Calculated properties

intermetallic Ba3Zn2Sn2 [C2/m], Cs incorporated on the Ba sublattice (Cs_Ba) (8-fold site), site fraction 1/12 by r2SCAN+SOC (remark: doubtful: it includes the strain energy of another functional's geometry) -> substitution energy E_sub 1.4 eV
Cu2SnTe3 [Cm], Mg substituting for Cu, 1 in 10 by PBEsol -> substitution energy E_sub -0.9 eV
In7Te10 [R32], Fe substituting for In (site 1 of 3), 1 in 14 by PET-OMat-S+D3(BJ) (machine-learned potential) -> substitution energy E_sub 1.7 eV
Fe2P2O7 [C2/m], Sb incorporated on the P sublattice (Sb_P), site fraction 1/6 by r2SCAN+rVV10 (remark: doubtful: the run may have ended in a false, metastable or unconverged electronic or spin state) -> substitution energy E_sub 3.8 eV
gallium aluminum phosphide (GaAl2P3) [P3m1], Ge incorporated on the Ga sublattice (Ge_Ga) (site 2 of 2), site fraction 1/8 by PET-OMat-S (machine-learned potential) -> substitution energy E_sub 1.1 eV
Pb4SeTe3 [Pmmm], Ga incorporated on the Pb sublattice (Ga_Pb) (site 2 of 3), site fraction 1/16 by optB88-vdW (remark: doubtful) -> substitution energy E_sub 0.8 eV
2H-AgAlO2, B incorporated on the Al sublattice (B_Al), site fraction 1/8 by optPBE-vdW -> substitution energy E_sub 4.2 eV
NiBF5 [C2/c], S substituting for F (site 1 of 3), 1 in 20 by BEEF-vdW (remark: not the ground state; doubtful: it includes the strain energy of another functional's geometry) -> substitution energy E_sub 3.9 eV
intermetallic Ag2CuAl4 [R3m], Pb incorporated on the Al sublattice (Pb_Al) (next to 3 Ag, 6 Al and 3 Cu), site fraction 1/16 by r2SCAN+rVV10 (remark: doubtful: it includes the strain energy of another functional's geometry) -> substitution energy E_sub 1.3 eV
intermetallic TiAu2 [I4/mmm], Fe incorporated on the Ti sublattice (Fe_Ti), site fraction 1/9 by PET-OMat-S (machine-learned potential) -> substitution energy E_sub 1.9 eV
aluminum zirconium carbide (Al4Zr2C5) [R-3m], Na incorporated on the Zr sublattice (Na_Zr), site fraction 1/6 by HSE06 -> substitution energy E_sub 7.5 eV
In2GaTe2Se [C2], Cl incorporated on the Se sublattice (Cl_Se), site fraction 1/5 by BEEF-vdW -> substitution energy E_sub -0.9 eV
titanium cobalt silicide (TiCoSi) [P-62m], Cd incorporated on the Co sublattice (Cd_Co), site fraction 1/9 by HSE06 -> substitution energy E_sub 1.9 eV
keithconnite (Pd20Te7), S incorporated on the Te sublattice (S_Te) (12-fold site), site fraction 1/14 by PBEsol -> substitution energy E_sub 1.1 eV
Hg2SiS4 [I-4], Bi incorporated on the Hg sublattice (Bi_Hg) (site 2 of 2), site fraction 1/10 by HSE06 (remark: doubtful: it includes the strain energy of another functional's geometry) -> substitution energy E_sub 2.0 eV
LiCuGa2Se4 [I-42m], Zn substituting for Ga, 1 in 10 by PBEsol+D3(BJ) (remark: doubtful: it includes the strain energy of another functional's geometry) -> substitution energy E_sub 0.6 eV
In7As5Sb2 [C2/m], Sn incorporated on the Sb sublattice (Sn_Sb), site fraction 1/4 by MACE-MPA-0 (machine-learned potential) -> substitution energy E_sub 0.1 eV
NaLiPo [P4/nmm], P incorporated on the Po sublattice (P_Po), site fraction 1/8 by r2SCAN -> substitution energy E_sub 2.2 eV
mercury zinc telluride (HgZn3Te4) [Pmn2_1], Ag incorporated on the Hg sublattice (Ag_Hg), site fraction 1/4 by vdW-DF3-opt2 (remark: doubtful: it includes the strain energy of another functional's geometry) -> substitution energy E_sub 0.4 eV
intermetallic YAg5Al7 [C2], Cd incorporated on the Al sublattice (Cd_Al) (next to 6 Ag, 7 Al and 1 Y), site fraction 1/14 by r2SCAN -> substitution energy E_sub 0.0 eV
Ba2SrCaTe4 [P2/m], Sb substituting for Te (next to 3 Ba, 2 Ca and 1 Sr), 1 in 16 by SevenNet-l3i5 (machine-learned potential) -> substitution energy E_sub 1.9 eV
intermetallic Zr5Ni4Al [P4/m], Sc incorporated on the Zr sublattice (Sc_Zr) (4-fold site), site fraction 1/15 by r2SCAN -> substitution energy E_sub -0.1 eV
Sc10Sb3Te3 [P-62m], Cl substituting for Te, 1 in 6 by PBEsol -> substitution energy E_sub 0.9 eV
barium indium tin hydride (BaInSnH) [P3m1], Si incorporated on the In sublattice (Si_In), site fraction 1/9 by WC (remark: doubtful: it includes the strain energy of another functional's geometry) -> substitution energy E_sub 0.6 eV
Zr8N3O2 [C2/m], Hf incorporated on the Zr sublattice (Hf_Zr) (next to 2 N and 2 O), site fraction 1/16 by PBEsol -> substitution energy E_sub 0.2 eV
intermetallic Hf5Fe2Au [I4/mcm], Nb incorporated on the Hf sublattice (Nb_Hf) (14-fold site), site fraction 1/20 by PBEsol -> substitution energy E_sub 0.6 eV
AgNCO [P2_1/m], Ca incorporated on the Ag sublattice (Ca_Ag), site fraction 1/8 by optB88-vdW (remark: doubtful: it includes the strain energy of another functional's geometry) -> substitution energy E_sub -3.8 eV
intermetallic YZnGa5 [P4/mmm], Sn incorporated on the Ga sublattice (Sn_Ga) (11-fold site), site fraction 1/20 by r2SCAN -> substitution energy E_sub 0.5 eV
strontium chromium niobium oxide (Sr2CrNbO6) [C2/m], N incorporated on the O sublattice (N_O) (5-fold site), site fraction 1/18 by PBEsol (remark: not the ground state) -> substitution energy E_sub 3.7 eV
In5P2Sb3 [Cm], Pb incorporated on the In sublattice (Pb_In) (site 3 of 5), site fraction 1/15 by PET-OMat-S (machine-learned potential) -> substitution energy E_sub 0.8 eV
intermetallic VZn3Ga3 [R-3m], Ni incorporated on the Zn sublattice (Ni_Zn), site fraction 1/12 by PBEsol -> substitution energy E_sub -0.3 eV
lanthanum zinc nitride (LaZn3N3) [P6_3/mmc], Al incorporated on the Zn sublattice (Al_Zn) (4-fold site), site fraction 1/18 by HSE06 (remark: doubtful: it includes the strain energy of another functional's geometry) -> substitution energy E_sub -1.4 eV